Calculated properties

We ran DFT-r2SCAN on Ti diffusion along the Σ11 (113)[1-10] symmetric tilt grain boundary in bcc Mo (remark: this method missed its lab check) and found that its segregation energy from its most stable site in bulk Mo (negative if bound) is -0.27 eV.